formula & symmetry & theory & imaginary dielectric function ε$_{2}$ (interband only) at 0.5 eV & imaginary dielectric function ε$_{2}$ (interband only) at 0.75 eV & imaginary dielectric function ε$_{2}$ (interband only) at 1 eV & imaginary dielectric function ε$_{2}$ (interband only) at 1.25 eV & imaginary dielectric function ε$_{2}$ (interband only) at 1.5 eV & imaginary dielectric function ε$_{2}$ (interband only) at 2 eV \\
\hline
Cu3 Pt2 Zn1 & Cmmm, No. 65 & r2SCAN & 36 & 33 & 31 & 32 & 25 & 19 \\